Calculated properties

Crystal; Case; Theory; Remark; 298 K enthalpy referenced to the isolated reactants [kJ mol⁻¹]
post-reaction complex of the gas-phase protolysis Rh(OH)₂F₄ + H₂O → Rh(OH)₃F₃ + HF; S = 3/2; r2SCAN-D4//ωB97X-D3(BJ); not checked against measurements; -18.5